With PBEsol ΔSCF on r2SCAN+rVV10 geometries, we obtain for an In atom (bonded to 3 Cl, and to 2 O of the surface) of intact adsorbed InCl3 on bare amorphous InGaZnO4 (coverage 0.86 per nm²) (remark: its lab check passed, but had no case like this; one small patch, and a learned potential made the glass) an In 3d5/2 binding energy shift relative to the substrate peak of 0.80 eV.